Q: What does PBEsol ΔSCF on r²SCAN+rVV10 geometries give for a C atom (in CH3In; bonded to 3 H and In) of reacted InMe3 (split into CH3In (on W) and 2 × CH3 (on W)) on adsorbate-free W(110) (surface concentration Γ = 0.88 nm⁻²) (remark: not checked against measurements; other products may be lower; a charge-transfer final state, so the main line may lie higher)?
A: The C 1s binding energy shift with respect to C bound to 3 H and one In in gaseous trimethylindium after addition of the adsorbate-free substrate's work function is -0.84 eV.

Q: What does r²SCAN give for YAu (space group Cmcm, #63) (r2SCAN-relaxed structure, a < c < b)?
A: The average Fermi velocity is 4.67 ×10⁵ m/s.

Task: estimate the r²SCAN+rVV10 result for the reaction MoF6 → MoF5* + F* at a full inhibitor layer of bis(dimethylamino)dimethylsilane (bound by SiMe2(NMe2)2 → SiC4H12N* + C2H6N*; 1.1 per nm²), less one molecule per cell, on bare TiN(100) (1.78 nm² cell) (remark: not checked against measurements; a higher saddle may lie on the way).
Answer: TS energy relative to separated reactants -4.92 eV, activation barrier from the adsorbed state 0.93 eV and transition-state destabilization by the inhibitor (positive if raised), inhibited minus uninhibited surface at their respective best sites -0.36 eV

Task: estimate the r²SCAN result for substitutional Ga (Ga_Ru) in hexagonal close-packed ruthenium (remark: the same calculation in PBEsol missed its lab check).
Answer: lowest principal value of the force dipole tensor (positive when it dilates the crystal) 0.7 eV, P2, elastic dipole tensor eigenvalue with P1 ≤ P2 ≤ P3 (positive for expansion) 0.7 eV and maximum eigenvalue of the elastic dipole tensor Pij (positive = expansive) 4.1 eV

Task: estimate the optB88-vdW//rev-vdW-DF2 result for AlFI2(ads) → AlI2(ads) + F(ads) on Al-terminated γ-TiAl(110) (remark: this method puts whole depositions too far uphill).
Answer: energy of reaction with all species adsorbed separately 0.33 eV

Q: What does HSE06 give for polar Pca2₁ ZrO2 with cation-site fractions of 9.38% Sc and 9.38% V (fully relaxed Zr26Sc3V3O64 supercell, one special quasi-random structure) (remark: not checked against measurements)?
A: The bulk modulus K (VRH) is 171 GPa and the G_VRH is 65 GPa.

Task: estimate the r²SCAN result for substitutional Se (Se_C) in carbon (C) (space group Fd-3m, #227) (charge state +2) (remark: such values missed their lab check).
Answer: C 1s binding-energy shift from the defect-free crystal in the initial-state approximation (average of 4 atoms 1.8 Å from the defect center) 2.79 eV and C 1s binding-energy shift from the defect-free crystal in the initial-state approximation (average of 11 atoms 2.6 Å from the defect center) 1.97 eV

Task: estimate the B3LYP-D4/C-PCM result for the aqueous cleavage of the Si-O bond of Si(OSiH3)2(CH3)-OSiH3 (a cluster model of a low-k organosilicate) by water (helped by F⁻) (3 further explicit waters, etchant at 1 mol/L, associative path) (remark: this method missed its lab check).
Answer: Gibbs free energy increase at 25 °C between the two points that define the ωB97M-V barrier 115.6 kJ/mol

Q: What does r²SCAN give for a Se-for-N substitution (Se_N) in β-silicon nitride (charge +1, on the N site with 3 Si at 1.73 to 1.74 Å, atom: N with 4 Si at 1.81 to 2.13 Å, 4.4 Å from the defect)?
A: The N Bader charge q (ground state) is -2.32 e and the shift in the QTAIM atomic charge of N from its value in the defect-free crystal is -0.01 e.

Task: estimate the r²SCAN result for off-center substitutional Cl at the Li site in Al3Li (space group Pm-3m, #221) (remark: not checked against measurements).
Answer: formation energy above that of the most favorable Cl site, at the Al-rich extreme where the formation energy of a native defect falls to zero 0.96 eV, formation energy above that of the most favorable Cl site, at the Li-rich extreme where the formation energy of a native defect falls to zero 1.45 eV and ΔEf relative to the most stable Cl site (midpoint chemical potentials) 1.21 eV

Task: estimate the scalar-relativistic CCSD(T) result for the isolated neutral C–Sb diatomic system (lowest state found, referenced to the free atoms) (remark: not checked against measurements).
Answer: interatomic potential at 1.1 Å 34.64 eV, interatomic potential at 1.2 Å 20.54 eV, interatomic potential at 1.3 Å 11.05 eV, interatomic potential at 1.4 Å 4.839 eV, interatomic potential at 1.5 Å 0.953 eV and interatomic potential at 1.6 Å -1.340 eV

Q: What does r²SCAN+rVV10//rev-vdW-DF2 give for the reaction Co(cyclo[CCHCHCHCH])(Cp)* → Co(Cp)* + cyclo[CCHCHCHCH]* on Co/Si-terminated CoSi(100) (remark: this method puts whole depositions too far uphill; the slab's lower magnetic state isn't used)?
A: The energy of reaction with all species adsorbed separately is -0.34 eV.

Task: estimate the r²SCAN result for the MnP-type NiSi(010) / 3.5 F atoms per nm² / MnP-type NiSi(010) junction (listed from the bottom up, close-packed rows parallel) (remark: this method missed its lab check; an idealized interface; the parted faces rebuild).
Answer: separation energy per unit area at the weakest plane 2.24 J/m²

Task: estimate the PBEsol at r²SCAN's lattice result for a defect pair of an interstitial H atom and a Ca-for-Al substitution (H_i–Ca_Al) in α-alumina (space group R-3c, #167) (charge +1, C1 symmetry, local vibrational mode: the 3rd highest of 3, a bend or wag of H across its bond to O).
Answer: mode frequency (harmonic) 1033 cm-1

Q: What does r²SCAN give for a Zn atom (bonded to 4 O; 2.88 Å from the defect) at an O vacancy holding one H (charge +1; as H on metal; the missing O was bonded to 2 In, 1 Ga and 1 Zn; nearest metals Ga at 1.6 Å, Zn at 2.0 Å, In at 2.2 Å, In at 2.6 Å and Zn at 3.3 Å) in InGaZnO4 quenched into the amorphous state at 3 K ps⁻¹ (remark: not checked against measurements; a learned potential made the glass; without the cell's charged background, about 0.2 eV higher per unit of positive charge; with the core hole its sign may differ)?
A: The initial-state Zn 1s core-level binding energy shift relative to the Zn average in the defect-free film is -0.01 eV and the Zn 1s binding energy shift without final-state effects, relative to the same atom in the absence of the defect is 0.17 eV.

Q: What does LAK on r²SCAN geometries give for an O atom (bonded to 2 Ga and 1 Zn; 2.28 Å from the defect) at interstitial H (charge -1; as a hydroxyl; nearest metals Zn at 2.5 Å, In at 2.6 Å, Zn at 2.6 Å, Zn at 2.9 Å and Zn at 3.0 Å) in amorphous multicomponent oxide with In, Ga and Zn cations in a mole ratio of 1:1:2 (remark: such values missed their lab check; a learned potential made the glass; it may ionize in a larger cell; metals trap two of the electrons, and in HSE06 such forms are almost never as stable as charge +1; includes a lasting rearrangement of the glass)?
A: The C_Q (e²qQ/h) of ¹⁷O is 4.34 MHz.

Task: estimate the rev-vdW-DF2 on r²SCAN+rVV10 geometries result for the reaction Si-H + HF → Si-F + H2 of one molecule with one Si-H bond in a-SiCN:H with 21 at.% H (modeled as Si46N32C26H28) (at one 1.49 Å bond picked as typical, with the attacked Si bonded to H at 1.49, N at 1.80, C at 1.88 and C at 1.96 Å, and the leaving H to 1 Si) (remark: not checked against measurements; the glass is a bond-switching model; this glass's gap and easiest reactions may be those of defects).
Answer: energy of the molecular precursor state relative to the gas-phase molecule plus the empty glass -0.49 eV

Task: estimate the PBEsol on HSE06 geometries result for As on Si's site next to a vacancy of Si in 4H-SiC (space group P63mc) (4H polytype, charge -1, spin 1, on the quasi-cubic site of Si and the quasi-cubic site of Si, about C1 symmetry, nucleus: As with 4 C at 1.82 to 1.95 Å, part of the defect, 4.88 Å from the atom with the most spin) (remark: the isotropic part lacks core polarization; in a test radical the isotropic part was over 25% off the all-electron value).
Answer: A_iso(⁷⁵As) -0.46 MHz and ⁷⁵As anisotropic HFCC (A∥ − A_iso)/2 0.38 MHz

Q: What does r²SCAN give for HfO2 (polar orthorhombic, Pca2_1) co-doped with Y on 3.12% and Sc on 3.12% of cation sites, with charge-compensating vacancies on 1.56% of the O sublattice (fully relaxed Hf30YScO63 supercell, one special quasi-random structure) (remark: not checked against measurements)?
A: The average high-frequency dielectric constant ε∞ is 4.65.

Task: estimate the PBEsol result for Ba3Ga2Al3 (space group P63/mmc, #194) (geometry optimized at the r²SCAN level).
Answer: product of bulk resistivity and electron mean free path for current along a, with constant mean free path 34.0 ×10⁻¹⁶ Ω m², c-axis ρ₀λ figure of merit in the constant-mean-free-path approximation 22.9 ×10⁻¹⁶ Ω m² and product of bulk resistivity and electron mean free path ρ0λ (constant λ, conductivity averaged over directions) 29.3 ×10⁻¹⁶ Ω m²

Task: estimate the r²SCAN+rVV10 result for a parallel-aligned MoSe2 bilayer undergoing in-plane interlayer translation from AbA BcB to AbA CaC registry (bottom-up stacking notation, uppercase anions) (remark: not checked against measurements).
Answer: energy per unit area required to separate the layers 21.20 meV Å⁻², sliding energy barrier 15.13 meV per unit cell, interlayer sliding barrier per unit area 1.603 meV Å⁻², peak shear stress between the layers 426 MPa, single-layer 2D elastic constant C11 121.0 N/m and single-layer 2D elastic constant C12 28.0 N/m

Task: estimate the B3LYP-D4/C-PCM with no outer waters result for [Ag(C2H2N3)(H2O)] in aqueous solution (linear, singlet, ligand bound by 1 ring N; ligand, in any protonation state: 1,2,4-triazole).
Answer: bond distance from Ag to the endocyclic N atom of the ligand 2.077 Å and Ag–O(water) bond distance 2.173 Å

Q: What does r²SCAN give for interstitial Na in organosilicate glass (SiCOH) with a CH3/Si ratio of 2/3 (charge state q = 0, lowest-energy site per supercell, averaged over supercells) (remark: the glass is a bond-switching model; charge or spin leaves the guest in some cells)?
A: The net Bader charge of Na is 0.54 e and the M_tot is 1 μB.

Q: What does LAK on r²SCAN geometries give for a Ga atom (neighbours O at 1.82, 1.83 and 1.88 Å; nearest metal Zn at 2.63 Å; 2.72 Å from the defect) with the most spin in its sphere at an O vacancy holding one H (charge 0; as H on metal; the missing O was bonded to 1 Ga and 2 Zn; nearest metals Zn at 1.5 Å, Zn at 2.1 Å, Ga at 2.7 Å, Ga at 3.0 Å and Ga at 3.4 Å) in amorphous ternary oxide containing gallium and zinc in a mole ratio of 1 to 1 (remark: a learned potential made the glass; this form is never the stable one in HSE06)?
A: The s-orbital spin population in the atom's PAW sphere is 0.091 electrons, the p-electron spin moment of the atom within its PAW sphere is 0.105 electrons and the on-site d spin population (PAW sphere) is 0.012 electrons.